Simulation summary

formula  symmetry  method  result
trigonal Ba3Mg2Au4Zn2  P-3m1  r2SCAN  closest Au–Zn contact distance 2.66 Å; closest Mg–Au contact distance 2.71 Å; closest Ba–Au contact distance 3.39 Å
orthorhombic Cs8Bi2Te  Immm  r2SCAN  r²SCAN energy gap without spin-orbit interaction 0.69 eV
CsLiPtBr6  P312  r²SCAN+rVV10  mn* parallel to the (001) plane 5.0 m₀; me* along c 6.0 m₀
tetragonal Y4MgGa3  P4/mmm  r2SCAN  average Y Bader charge 1.34 e; average Mg Bader charge 0.06 e; average Ga Bader charge -1.81 e
beta-Na2CuP2O7  -  r²SCAN+U  magnetic moment per atom 0.0 μB per atom
tetragonal Zr3CoRu2  P4/mmm  r2SCAN  elastic stiffness constant C11 316 GPa; elastic stiffness constant C12 101 GPa; elastic stiffness constant C13 103 GPa; elastic stiffness constant C33 281 GPa; elastic stiffness constant C44 68.2 GPa; elastic stiffness constant C66 65.9 GPa
monoclinic C11H9AgCl4N2O2  P21  HSE06  computed lowest direct bandgap 3.53 eV; bandgap calculated with spin–orbit coupling (SOC) 3.52 eV
monoclinic Ac4RhIr2  C2/m  r2SCAN  reflectance at a wavelength of 450 nm 45 %; reflectance at a wavelength of 550 nm 46 %; reflectance at a wavelength of 633 nm 45 %; reflectance at a wavelength of 650 nm 45 %
tetragonal Ta2NbPt  P42/mmc  r2SCAN  mean imaginary part of the interband dielectric function from 800 to 2500 nm 57
monoclinic RbKHg2Cl6  C2/c  r²SCAN+rVV10  closest Hg–Cl contact distance 2.34 Å; closest K–Cl contact distance 3.00 Å; closest Rb–Cl contact distance 3.19 Å
monoclinic Y8Bi3Sb3  C2  r²SCAN+rVV10  electronic density of states N(EF) with SO coupling 0.47 per eV per atom
rhombohedral Ho2Zn17  R-3m  r2SCAN  reflectance at a wavelength of 450 nm 66 %; reflectance at a wavelength of 550 nm 58 %; reflectance at a wavelength of 633 nm 59 %; reflectance at a wavelength of 650 nm 60 %